MACE-MPA-0 (machine-learned potential) gives KPdH (Cmcm) a lowest optical-branch frequency at the BZ center (negative for an imaginary mode) of 37.31 1/cm.